| Crystal | System | Theory | Remark | Preferred charge state for a Fermi level at the valence band top of amorphous In₃GaZn₂O₈ [e] | Charge state of lowest formation energy at the conduction band minimum of amorphous In₃GaZn₂O₈ [e] |
|---|---|---|---|---|---|
| O vacancy decorated with 2 F atoms near the amorphous HfO₂/amorphous In₃GaZn₂O₈ interface | 0.1 Å from interface 1 on the amorphous HfO₂ side | HISS | one site in one model; shallow levels aren't counted | 1 | 0.00 |
| H_i point defect near the interface of a-Al₂O₃ on a-In₃GaZn₂O₈ | 3.3 Å deep in the amorphous In₃GaZn₂O₈ measured from interface #2, number of bonds: 1 to O for charge +1 e, 1 to In and 1 to Zn for charge -1 e | TASK | one site in one model; shallow levels aren't counted | 1 | -1 |